DFT results

DFT (LDA) run on GaTe, two-dimensional structure, both in-plane lattice constants changed by +1.2% (remark: without LO-TO splitting) finished: highest optical phonon frequency at Γ = 292 cm^-1